Formula, Space group, Method, Remark, ΔHf [eV per atom]
ordered Sc0.8Ga0.2N, I4/m, r²SCAN+rVV10, -, -1.8
BaSr2CaSe4, P2/m, PBEsol, -, -2.0
Ba2SrWO6, R-3, r²SCAN, doubtful: it includes the strain energy of another functional's geometry, -3.0
CdPb3SeTe3, R3m, PBEsol, -, -0.4
ordered AlAs0.8Sb0.2, Imm2, r²SCAN+D3(BJ)-ATM, -, -0.5
TaIrCu, Imm2, r²SCAN, -, -0.4
Cu2IrMg, P4/mmm, RPA@r²SCAN, -, -0.1
V3W5, Im-3m, WC, doubtful: it includes the strain energy of another functional's geometry, -0.1